DFT results

Formula; Space group; System; measured; Functional; Remark; Result
rutile tin(IV) oxide; #136; (100) plane strained biaxially by +3%, remaining dimensions unchanged; unstrained SnO2 (rutile, P42/mnm): highest zone-centre phonon = 776 cm⁻¹ (B2g Raman); rigid-ion Morse (force field); without LO-TO splitting; highest phonon wavenumber at q = 0 (without LO–TO splitting) 786 cm⁻¹
hexagonal Zn3SeTe2; #186; -; -; r²SCAN; -; "wavenumber of the lowest-lying optical phonon at the Brillouin zone centre (negative if imaginary) 27.61 cm⁻¹; average lattice thermal conductivity at 300 K 9.371 W/(m·K); lattice thermal conductivity perpendicular to the c axis at 300 K 10.17 W/(m·K); lattice thermal conductivity κ_L along c at 300 K 7.769 W/(m·K); average κ_L at 300 K (isotopically pure) 9.744 W/(m·K)"
trigonal AlGaPSb; #156; -; -; r²SCAN; -; "lattice constant a 4.086 angstrom; c 6.766 angstrom; density 4.235 g/cc; mean NN distance 2.446 angstrom"
rhombohedral Al3InPSb3; #160; -; -; GGA-PBEsol; -; theoretical minimum direct band gap 0.283 eV
Y2RhGa3; Cm; -; -; LDA; doubtful: it includes the strain energy of another functional's geometry; heat of formation -0.82 eV per atom
Li5Cu3; P4/mmm; -; -; HSE; -; theoretical energy band gap 0.00 eV
Sc2TiN; Immm; on the lattice of Sc2ZrN; -; GGA-PBEsol; -; wavenumber of the lowest-lying optical phonon at the Brillouin zone centre (negative if imaginary) 151.1 cm⁻¹
cubic AuSc3; #223; -; -; r²SCAN+SOC; -; density of states within about 0.2 eV of the Fermi energy 1.007 states/eV per atom
rhombohedral CuRu3Y2; #166; -; -; GGA-PBEsol; -; "in-plane ρλ product 9.705 10⁻¹⁶ Ω m²; out-of-plane (c-axis) ρλ product 19.21 10⁻¹⁶ Ω m²; isotropic Poisson ratio (VRH) 0.369; speed of sound (longitudinal, polycrystalline) 5.042 km s⁻¹; aggregate shear-wave velocity V_S 2.299 km s⁻¹; Debye temperature derived from elastic moduli 300.9 K"
rhombohedral B7As2Sb5; #160; -; -; HSE; -; "theoretical minimum direct band gap 1.736 eV; m_h* (harmonic average over directions) 0.229 m0"
HfRh2Cu; P4/mmm; -; -; LDA; -; wavenumber of the lowest-lying optical phonon at the Brillouin zone centre (negative if imaginary) 129.3 cm⁻¹
orthorhombic Cs3Br2Cl; #63; -; -; r²SCAN; -; heat of formation -2.14 eV per atom
BiAlPAs; Cc; -; -; GGA-PBEsol; -; "density 5.889 g/cc; mean NN distance 2.469 angstrom; lattice constant a 8.001 angstrom; lattice parameter b 10.15 angstrom; c 6.199 angstrom; β angle of the conventional unit cell 130.0 deg"
trigonal InKSe2; #164; -; -; vdW-DF3-opt1; without LO-TO splitting; highest phonon wavenumber at q = 0 (without LO–TO splitting) 195 cm⁻¹
HgZn4SeTe4; Cm; +1.5% biaxial strain in the (001) plane, other dimensions held; -; r²SCAN; -; wavenumber of the lowest-lying optical phonon at the Brillouin zone centre (negative if imaginary) 28.07 cm⁻¹
monoclinic PbV2O6 (lead(II) metavanadate); #12; -; -; PET-OMat-S (machine-learned potential); -; mean atomic volume 16.8 Å^3/atom